Computed values

Task: estimate the one-shot HSE06 on r²SCAN+rVV10 orbitals and geometries result for a vacuum-separated HfO2 (100) slab containing 6 cation planes and constructed from the non-centrosymmetric orthorhombic structure (space group Pca2_1) (polar axis c, 1×2 cell, bare, doped with 1 Al for Hf and 1 F for O per 51 Å² cell, dopants in the middle layers) (remark: not checked against measurements; the doped film is only metastable; includes a rearrangement of a face).
Answer: Al solution energy with corundum Al2O3 and HF as sources and monoclinic HfO2 and H2O as sinks -0.180 eV per Al

Task: estimate the r²SCAN on r²SCAN+rVV10 geometries result for an M-phase (P21/c) ZrO2 (001) film with 6 layers of metal ions and vacuum on both sides (bare 2×1 supercell of 54 Å² with 1 Al substituting for Zr and 1 interstitial H, dopants in the surface cation layer) (remark: not checked against measurements; includes a lasting rearrangement of the host).
Answer: reaction energy for Al doping that consumes corundum and H2O and yields monoclinic ZrO2 -0.786 eV per Al and ΔE_vac(doped) − ΔE_vac(undoped) with ΔE_vac taken as dopant-side face minus far face -0.62 eV